Lu/Nb co-doped tetragonal HfO2 (P42/nmc) with 12.5% Lu and 12.5% Nb on the cation sites (fully relaxed, single Hf24Lu4Nb4O64 SQS) was studied in DFT (r2SCAN) (remark: the same calculation in r2SCAN+rVV10 missed its lab check; the tetragonal cell is distorted, and is tetragonal only on average), where its ε_r^S (static, mean) equals 41.1, its smallest principal component of the clamped static dielectric tensor equals 20.5, its intermediate principal value of the clamped static dielectric tensor equals 48.3 and its largest principal static dielectric constant at fixed strain equals 54.6.
Within a collision-limit estimate on ωB97M-V//PBE0-D3(BJ), the gas-phase reaction Mg(EtCp)2 → Mg(EtCp) + EtCp (remark: not checked against measurements) is found to have an upper bound on log10(k∞/s⁻¹) at 200 °C of -17.0, an upper bound on log10(k∞/s⁻¹) at 300 °C of -10.4 and an upper bound on log10(k∞/s⁻¹) at 400 °C of -5.8.
Within rev-vdW-DF2, BF3 on clean Ta-terminated θ-TaN(0001) (molecular adsorption, coverage 1.12 nm⁻²) (remark: the surface is metastable, as it has a lower form) is found to have a shortest bond from adsorbate B to surface Ta of 2.51 angstrom.
Within LC-ωPBE-D3(BJ)/SMD//B3LYP-D4, the aqueous cleavage of the Si-O bond of SiF3-OSi(OH)3 (a cluster model of SiO2) by acid hydrolysis with H3O⁺ (3 further explicit waters, etchant at 1 mol/L, associative path) (remark: this method missed its lab check; probably too high, as the hydronium must stay beside the bond) is found to have a Gibbs free energy barrier at 25 °C (largest rise from the reactants or any preceding minimum) of 72.7 kJ mol⁻¹ and a log10 of the reaction rate per bond in 1/s from the Eyring equation at 25 °C with 1 M etchant of 0.1.
a hexagonal wurtzite Al0.75Sc0.25N(0001) slab between the N-terminated (111) surfaces of two ZrN electrodes shorted together (thickness: 8 cation planes, alloy ordering: zigzag chains of the minority cation, electrodes: B1 ZrN strained to the film, domain state: single) was studied in TASK on r²SCAN+rVV10 geometries (remark: the same calculation in r2SCAN+rVV10 missed its lab check; an electrode reconstructed; an interface reacted; includes any change in the interface's bonding), where its change in electron Schottky barrier height on polarization reversal (P away from minus toward the electrode) equals 0.60 eV.
Within harmonic transition-state theory on r²SCAN+rVV10//rev-vdW-DF2, the surface reaction hfac(ads) + CH3OH(ads) → Hhfac(ads) + CH3O(ads) on Ru(0001) (Hhfac: hexafluoroacetylacetone (enol), hfac: hexafluoroacetylacetonate) (remark: the same calculation in rev-vdW-DF2 missed its lab check on barriers) is found to have a 300 °C reverse rate constant per site at unit coverages, log10(k/s⁻¹) of 10.6.
Mo(CO)6 adsorbed on dried amorphous SiO2 surface exposing strained Si sites (free OH density 1.4 nm⁻²) (supercell area of 1.45 nm²) was studied in transition-state theory on HSE06-D3(BJ)//r²SCAN+rVV10 (remark: not checked against measurements; one patch of a glass that a learned potential made; the slab has a lower form), where its Arrhenius activation energy for molecular desorption (250 °C) equals 0.66 eV, its lg(k_des/s⁻¹), molecular desorption, T = 150 °C equals 9.2, its lg(k_des/s⁻¹), molecular desorption, T = 250 °C equals 10.8, its lg(k_des/s⁻¹), molecular desorption, T = 350 °C equals 11.8 and its lg(k_des/s⁻¹), molecular desorption, T = 450 °C equals 12.5.
Within harmonic transition-state theory on r²SCAN+rVV10//rev-vdW-DF2, the elementary step SiCl3CH3* → SiCl2CH3* + Cl* on the Si-terminated (011) surface of IrSi (axes b < a < c) (remark: the same calculation in rev-vdW-DF2 missed its lab check on barriers; further bonds break past the saddle) is found to have a lg(k_fwd/s⁻¹) at 200 °C of 4.4, a lg(k_fwd/s⁻¹) at 300 °C of 5.7, a lg(k_fwd/s⁻¹) at 400 °C of 6.6, a 300 °C reverse rate constant per site at unit coverages, log10(k/s⁻¹) of -9.7 and a log10 of the reaction probability per incident gas molecule at 300 °C of -5.7.